Computed values

RPBE//r2SCAN+rVV10 predicts that the reaction O-Pd(acac)* + H2 → O-PdH* + Hacac (co-reactant's ligand exchange; following O-H* + Pd(acac)2 → O-Pd(acac)* + Hacac; the grafted Pd is bonded to one O and one OH of the surface) on α-cristobalite SiO2(101) with 4.9 single silanols per nm² (1.63 nm² cell) (remark: r2SCAN+rVV10 missed its lab check on barriers) has a ΔE‡ relative to the adsorbed reactants of 1.21 eV, an E(TS) − E(separated reactants) of 1.28 eV, an activation barrier for the reverse reaction, starting from the adsorbed products of 0.82 eV and an overall barrier E_b (biggest climb from any state to a downstream state, up to and including desorption) of 1.28 eV.

rev-vdW-DF2//r2SCAN+rVV10 predicts that the etch step CF3I(g) → CF3 (on 1 Ge) + I (on 1 Ge) (CF3I breaking its C-I bond) on bare Ge(111), with adatoms and rest atoms (2×2) (1.66 nm² cell) (remark: not checked against measurements) has a reaction barrier measured from the adsorbed initial state of 0.51 eV, a ΔE‡ measured from the separated reactants of 0.07 eV and a ΔE‡_rev of 1.84 eV.

HSE06-D3(BJ)//r2SCAN+rVV10 predicts that the reaction Ge2H5* + H* → GeH2* + GeH4(g) (elimination from an adsorbed fragment; the group's GeH3 leaves with the other site's H, and its Ge atom bonds to that site) at two bonded surface atoms (Si-Ge2H5 and Si-H) on Si(110) (rest of the surface covered with H) (lateral cell size 1.25 nm²) (remark: not checked against measurements; a higher saddle may lie on the way; the saddle covers only part of the step) has an E_a of 2.75 eV and an activation barrier for the reverse reaction, starting from the adsorbed products of 1.00 eV.